Calculated properties

Mo in Im3̄m, substitutional Al-P pair (both on Mo sites), 108-site supercell, r = 5.22 Å, lattice-site spacing 5.23 Å, no neighbours of the host in common / DFT-r2SCAN / V_rel(pair) − ΣV_rel(isolated defects): 0.0 Å^3 / max. displacement of a matrix atom: 0.04 Å / Bader charge on Al: 1.05 e / shortest Al-Mo interatomic distance: 2.76 Å / displacement of Al from the ideal lattice site: 0.01 Å / Bader charge on P: -1.01 e
Ru in P63/mmc, Cu-S pair (Cu on Ru's site and S on Ru's site), 96-site supercell, 2.36 Å apart, on lattice sites 2.71 Å apart, sharing 4 host neighbours / DFT-r2SCAN / V_rel(pair) − ΣV_rel(isolated defects): 0.0 Å^3 / max. displacement of a matrix atom: 0.06 Å / Bader charge on Cu: 0.13 e / shortest Cu-Ru interatomic distance: 2.60 Å / displacement of Cu from the ideal lattice site: 0.13 Å / Bader charge on S: -0.58 e